Calculated properties

Bis(ethylbenzene)molybdenum adsorbed on a full inhibitor layer of acetic acid (bound by AcOH + NH2* → C2H3O2* + NH3; 4.3 per nm²), less one molecule per cell, on a-Si$_{3}$N$_{4}$ surface bearing 4.3 NH$_{2}$ groups and 4.3 NH groups per nm² (1.16 nm² periodic slab model) was studied in transition-state theory on ωB97M-V//r2SCAN+rVV10 (remark: not checked against measurements; one patch of a glass that a learned potential made; the slab has a lower form; with estimated vibrations), where its Arrhenius desorption activation energy of the intact molecule at 250 °C equals 1.17 eV, its log10 of the rate coefficient for molecular desorption in s⁻¹ at 150 °C equals 4.5, its log10 of the rate coefficient for molecular desorption in s⁻¹ at 250 °C equals 7.2 and its log10 of the rate coefficient for molecular desorption in s⁻¹ at 350 °C equals 9.0. Within transition-state theory on rev-vdW-DF2//r2SCAN+rVV10, tricarbonyl(1,3-cyclohexadiene)ruthenium adsorbed on amorphous SiO$_{2}$ with 4.1 OH per 100 Å² of surface (1.45 nm² periodic slab model) (remark: not checked against measurements; one patch of a glass that a learned potential made; the slab has a lower form) is found to have an Arrhenius desorption activation energy of the intact molecule at 250 °C of 0.70 eV, a log10 of the rate coefficient for molecular desorption in s⁻¹ at 150 °C of 10.7 and a log10 of the rate coefficient for molecular desorption in s⁻¹ at 250 °C of 12.3. WCl5 adsorbed on a full inhibitor layer of (dimethylamino)trimethylsilane (bound by SiMe3(NMe2) → SiC5H14N* + ½ H2; 2.0 per nm²) on bare W(110) (1.48 nm² cell) was studied in transition-state theory on rev-vdW-DF2//r2SCAN+rVV10 (remark: not checked against measurements; the inhibitors move aside, over an unknown barrier; with estimated vibrations), where its Arrhenius desorption activation energy of the intact molecule at 400 °C equals 4.51 eV, its log10 of the rate coefficient for molecular desorption in s⁻¹ at 250 °C equals -25.9, its log10 of the rate coefficient for molecular desorption in s⁻¹ at 400 °C equals -16.2 and its log10 of the rate coefficient for molecular desorption in s⁻¹ at 550 °C equals -10.1. Tetrakis(tert-butoxo)hafnium adsorbed on a full inhibitor layer of bis(dimethylamino)dimethylsilane (bound by SiMe2(NMe2)2 + H* → SiC4H12N* + C2H7N; 1.7 per nm²), less one molecule per cell, on amorphous HfO$_{2}$ with 6.7 OH per 100 Å² of surface (1.19 nm² periodic slab model) was studied in transition-state theory on rev-vdW-DF2//r2SCAN+rVV10 (remark: not checked against measurements; crowded by its periodic images; one patch of a glass that a learned potential made; with estimated vibrations), where its Arrhenius desorption activation energy of the intact molecule at 250 °C equals 1.05 eV, its log10 of the rate coefficient for molecular desorption in s⁻¹ at 150 °C equals 8.3, its log10 of the rate coefficient for molecular desorption in s⁻¹ at 250 °C equals 10.7 and its log10 of the rate coefficient for molecular desorption in s⁻¹ at 350 °C equals 12.3. Bis(acetylacetonato)dioxomolybdenum adsorbed on a full inhibitor layer of acetylacetone (enol) (bound by Hacac → C5H7O2* + ½ H2; 3.3 per nm²) on clean Mo(110) (1.54 nm² periodic slab model) was studied in transition-state theory on optB88-vdW//r2SCAN+rVV10 (remark: not checked against measurements; with estimated vibrations), where its Arrhenius desorption activation energy of the intact molecule at 250 °C equals 0.98 eV, its log10 of the rate coefficient for molecular desorption in s⁻¹ at 150 °C equals 6.9, its log10 of the rate coefficient for molecular desorption in s⁻¹ at 250 °C equals 9.1 and its log10 of the rate coefficient for molecular desorption in s⁻¹ at 350 °C equals 10.6. Tricarbonyl(2,3-dimethylbutadiene)ruthenium adsorbed on a full inhibitor layer of butanal (bound by butanal → C4H7O* + ½ H2; 3.8 per nm²), less one molecule per cell, on clean Ru(0001) (1.57 nm² periodic slab model) was studied in transition-state theory on r2SCAN+rVV10 (remark: not checked against measurements; it binds more strongly between the inhibitors; with estimated vibrations), where its Arrhenius desorption activation energy of the intact molecule at 250 °C equals 1.18 eV, its log10 of the attempt frequency for molecular desorption in s⁻¹ at 250 °C equals 19.8, its log10 of the rate coefficient for molecular desorption in s⁻¹ at 150 °C equals 5.7, its log10 of the rate coefficient for molecular desorption in s⁻¹ at 250 °C equals 8.4 and its log10 of the rate coefficient for molecular desorption in s⁻¹ at 350 °C equals 10.2. Within transition-state theory on optB88-vdW//r2SCAN+rVV10, MoF6 adsorbed on bare TiN(100) surface (1.16 nm² periodic slab model) (remark: not checked against measurements; a structure isn't fully relaxed) is found to have an Arrhenius desorption activation energy of the intact molecule at 250 °C of 4.25 eV, a log10 of the rate coefficient for molecular desorption in s⁻¹ at 150 °C of -32.5, a log10 of the rate coefficient for molecular desorption in s⁻¹ at 250 °C of -22.8, a log10 of the rate coefficient for molecular desorption in s⁻¹ at 350 °C of -16.2 and a log10 of the rate coefficient for molecular desorption in s⁻¹ at 450 °C of -11.5. MoO2Cl2 adsorbed on a full inhibitor layer of methanethiol (bound by MeSH + OH* → CH3S* + H2O; 4.5 per nm²) on amorphous Al2O3 with 7.2 OH per nm² (1.11 nm² cell) was studied in transition-state theory on rev-vdW-DF2//r2SCAN+rVV10 (remark: not checked against measurements; one patch of a glass that a learned potential made; the slab has a lower form; with estimated vibrations), where its Arrhenius desorption activation energy of the intact molecule at 400 °C equals 0.84 eV, its log10 of the rate coefficient for molecular desorption in s⁻¹ at 250 °C equals 9.2, its log10 of the rate coefficient for molecular desorption in s⁻¹ at 400 °C equals 11.0 and its log10 of the rate coefficient for molecular desorption in s⁻¹ at 550 °C equals 12.1. Within transition-state theory on optB88-vdW//r2SCAN+rVV10, MoOF4 adsorbed on clean Cu(111) (0.88 nm² periodic slab model) (remark: not checked against measurements) is found to have an Arrhenius desorption activation energy of the intact molecule at 250 °C of 0.65 eV, a log10 of the rate coefficient for molecular desorption in s⁻¹ at 150 °C of 8.5, a log10 of the rate coefficient for molecular desorption in s⁻¹ at 250 °C of 10.0, a log10 of the rate coefficient for molecular desorption in s⁻¹ at 350 °C of 11.0 and a log10 of the rate coefficient for molecular desorption in s⁻¹ at 450 °C of 11.7.